First-principles data

Task: estimate the r2SCAN+rVV10 with HSE06 band edges result for As at an interstitial site (Asᵢ) in zincblende gallium antimonide [F4̄3m] (remark: a lower state may be missing).
Answer: highest stable charge 1 e and lowest stable charge -1 e

Q: What does LAK with a full core hole on r2SCAN geometries give for an O atom (neighbours In at 2.06 Å (which has 5 O), In at 2.26 Å (6 O), In at 2.33 Å (6 O), In at 2.37 Å (6 O)) in amorphous In2O3 (defect-free, quenched sample 3, 1 eV broadening, energy scale calibrated to ZnO's measured peak) (remark: not checked against measurements; a learned potential made the glass)?
A: The peak cross-section of the O K-edge absorption (1st of 3 peaks) is 1.00 Mb, the peak cross-section of the O K-edge absorption (2nd of 3 peaks) is 0.75 Mb and the peak cross-section of the O K-edge absorption (3rd of 3 peaks) is 0.35 Mb.